compound  symmetry  method  result
tetragonal Ca-Ni-Ga compound CaNiGa  P4/nmm, #129  DFT-r2SCAN  3d-projected electron count per Ni site in the occupied bands 8.9; normalized first moment of the occupied Ni 3d projected density of states about E_F -1.87 eV; 4s-projected electron count per Ga site in the occupied bands 1.5; normalized first moment of the occupied Ga 4s projected density of states about E_F -6.55 eV; 4p-projected electron count per Ga site in the occupied bands 2.9; normalized first moment of the occupied Ga 4p projected density of states about E_F -2.32 eV
Na3Np2PuSe6  C2/m  r²SCAN+rVV10  average QTAIM atomic volume of Na 9.6 Å³; average QTAIM atomic volume of Np 22.0 Å³; average QTAIM atomic volume of Pu 21.6 Å³; average QTAIM atomic volume of Se 37.2 Å³
rhombohedral manganese chromium titanium selenide (MnCr₂TiSe₆)  R3, #146  DFT-HSE06  calculated min. direct gap 0.84 eV
C24H24MnN6O8S2  P-1  r²SCAN+rVV10  G 11.0 GPa; Young's modulus 29.1 GPa; Poisson ratio 0.32; density ρ 1.80 g/cm3; K 19.7 GPa; elastic anisotropy index Aᵁ 7.5
RbK2VBr6  R3  r²SCAN+U+rVV10  effective hole mass parallel to the ab plane 13 mₑ; hole effective mass along the c axis 16 mₑ
Cu2MnSb  P4/mmm  DFT-r2SCAN  formation enthalpy 0.02 eV per atom
orthorhombic ScCo₂SiC  Cmcm, #63  DFT-r2SCAN  reflectivity (450 nm) 45 %; reflectivity (550 nm) 49 %; reflectivity (633 nm) 53 %; reflectivity (650 nm) 54 %
triclinic C₁₂H₁₂BiI₃N₂  P-1, #2  r²SCAN+rVV10  elastic stiffness constant C44 2.1 GPa; elastic stiffness constant C55 3.1 GPa; elastic stiffness constant C66 22.2 GPa; elastic stiffness constant C14 1.8 GPa; elastic stiffness constant C15 -0.3 GPa; elastic stiffness constant C16 20.0 GPa
LaAlSi2  P-3m1  DFT-r2SCAN  absorption cross section per particle volume (C_abs/V) for a small sphere immersed in water, 400 to 700 nm 12 μm²/μm³; absorption cross section per particle volume (C_abs/V) for a small sphere immersed in water, 700 to 1350 nm 6.6 μm²/μm³
V2O3  P-1  r²SCAN+U  elastic stiffness constant C45 1.1 GPa; elastic stiffness constant C46 -3.9 GPa; elastic stiffness constant C56 10.5 GPa
MoRu3  Imm2  DFT-r2SCAN  4d-projected electron count per Mo site in the occupied bands 5.1; normalized first moment of the occupied Mo 4d projected density of states about E_F -2.96 eV; 4d-projected electron count per Ru site in the occupied bands 7.2; normalized first moment of the occupied Ru 4d projected density of states about E_F -3.03 eV
orthorhombic Sc₃Ge₂S  Immm, #71  DFT-r2SCAN  elastic stiffness constant C44 27.4 GPa; elastic stiffness constant C55 81.9 GPa; elastic stiffness constant C66 24.9 GPa
rhombohedral magnesium platinum antimonide (Mg₈Pt₆Sb)  R-3, #148  DFT-r2SCAN  L* 82; a* 0.00; CIE b* 5; C* 5
tetragonal strontium palladium copper silicide (Sr₂Pd₄CuSi₃)  P-4m2, #115  DFT-r2SCAN  average QTAIM atomic volume of Sr 17.3 Å³; average QTAIM atomic volume of Pd 21.4 Å³; average QTAIM atomic volume of Cu 14.6 Å³; average QTAIM atomic volume of Si 16.7 Å³
HfTe5  Cm  r²SCAN+rVV10  ⟨q_Bader⟩(Hf) 1.74 e; ⟨q_Bader⟩(Te) -0.35 e
monoclinic Pd-Pt-Bi compound Pd₆PtBi₂  C2/m, #12  DFT-r2SCAN  plasma frequency ω_p 3.80 eV; v_F,rms 4.07 ×10⁵ m/s; interconnect figure of merit ρλ 15.7 ×10⁻¹⁶ Ω m²; lowest Drude plasma frequency 3.32 eV; largest principal plasma frequency 4.15 eV; resistivity scaling figure of merit ρλ for the best axis 13.9 ×10⁻¹⁶ Ω m²